First-principles data

formula  symmetry  case  functional  remark  result
FeRh3Al2  P4/mmm  -  EV93  -  net spin moment 0.70 μB/atom
Au3BiO6  Cmmm  -  SevenNet-l3i5 (machine-learned potential)  -  cell volume per atom 14.5 Å³/atom
Ba2SrZn3In9  Fmm2  -  HSE06  doubtful: it includes the strain energy of another functional's geometry  enthalpy of formation -0.40 eV/atom
W7Co6  R-3m  biaxial ε∥ = +2.4%, (10-10) plane  HSEsol  -  DOS near EF (about ±0.4 eV) 0.518 states/eV per atom